MACE-MPA-0+D3(BJ) (machine-learned potential) run on Mg2Al3GaO8 (Cm, #8) finished: formation energy = -2.92 eV per atom
DFT (PBEsol) run on Pb5SeTe4 (R-3m, #166) finished: formation energy = -0.40 eV per atom
DFT (PBEsol) run on MoAg (Amm2, #38) finished: formation energy = 0.46 eV per atom
LAK run on Fr2RbBiH3F3 (Fmm2) (remark: doubtful: it includes the strain energy of another functional's geometry) finished: formation energy = -1.46 eV per atom
WC run on Ag2ZnGeS3Te (Cm, #8) (remark: doubtful: it includes the strain energy of another functional's geometry) finished: formation energy = -0.28 eV per atom
SCAN+rVV10 run on Ti3MoS2Se6 (Pmm2, #25) (remark: doubtful: it includes the strain energy of another functional's geometry) finished: formation energy = -1.05 eV per atom
r2SCAN meta-GGA run on ZnHOF (R3m), started as Cm finished: formation energy = -1.80 eV per atom
DFT (PBEsol) run on In2HfO5 (Cmcm, #63) finished: formation energy = -2.29 eV per atom
rSCAN run on RbLiCdTe2 (I-4m2, #119) (remark: doubtful: it includes the strain energy of another functional's geometry) finished: formation energy = -1.02 eV per atom
LAK run on TaSi (Cmcm, #63) (remark: doubtful: it includes the strain energy of another functional's geometry) finished: formation energy = -0.38 eV per atom
DFT-LDA run on SiSn (Cm, #8) (remark: doubtful: it includes the strain energy of another functional's geometry) finished: formation energy = 0.26 eV per atom
SevenNet-l3i5 (machine-learned potential) run on Hf4PdHg (P4/mmm, #123) finished: formation energy = -0.33 eV per atom
DFT-LDA run on Co9Ni2Ir (P-62m, #189) (remark: doubtful: it includes the strain energy of another functional's geometry) finished: formation energy = 0.04 eV per atom
r²SCAN+rVV10 run on MgCd4Te5 (R3m, #160) finished: formation energy = -0.61 eV per atom
DFT (PBEsol) run on ScZrRuRh (F-43m, #216) finished: formation energy = -0.79 eV per atom
HSE06 hybrid DFT run on Hf3RuCd2 (P4/mmm) (remark: doubtful: it includes the strain energy of another functional's geometry) finished: formation energy = -0.27 eV per atom
SevenNet-l3i5 (machine-learned potential) run on SrOs2O6 (P-31m, #162) finished: formation energy = -1.49 eV per atom
HSE06 hybrid DFT run on NiAu2Si (I-4m2, #119) (remark: doubtful: it includes the strain energy of another functional's geometry) finished: formation energy = 0.13 eV per atom
HSE06 hybrid DFT run on Nb4N3 (Cmmm, #65) finished: formation energy = -1.03 eV per atom
HSE06 hybrid DFT run on SrMg2PtIn (I4mm, #107) (remark: doubtful: it includes the strain energy of another functional's geometry) finished: formation energy = -0.57 eV per atom
HSE06 hybrid DFT run on Ni2AgAu (P2/m, #10) (remark: doubtful: the cell isn't fully relaxed) finished: formation energy = 0.01 eV per atom
rSCAN run on ScZr2N2 (Immm) (remark: doubtful: it includes the strain energy of another functional's geometry) finished: formation energy = -1.66 eV per atom
GAM run on Sr2LaTaO6 (R-3) finished: formation energy = -2.70 eV per atom
MS0 run on Ba2SrF6 (Immm, #71) finished: formation energy = -3.99 eV per atom
MS-PBEl run on Ta5Hg (P4/mmm) finished: formation energy = 0.19 eV per atom
r2SCAN meta-GGA run on CsMg2Cd2P3 (R-3m, #166) finished: formation energy = -0.57 eV per atom
HSE06 hybrid DFT run on HfTaNb2Ge2 (I4mm, #107) finished: formation energy = -0.59 eV per atom
rev-vdW-DF2 run on Ag5Al (P-62m, #189) (remark: doubtful: it includes the strain energy of another functional's geometry) finished: formation energy = -0.04 eV per atom
DFT-LDA run on ZrTa2NbSi2 (Cm, #8) (remark: doubtful: it includes the strain energy of another functional's geometry) finished: formation energy = -0.62 eV per atom
DFT (PBEsol) run on Y2ScN2 (Cm) finished: formation energy = -1.50 eV per atom
r²SCAN+D4 run on Ba4SrAu2S8 (I4/mmm, #139) finished: formation energy = -1.68 eV per atom
MS1 run on Ca3GeO5 (P-43m) finished: formation energy = -2.67 eV per atom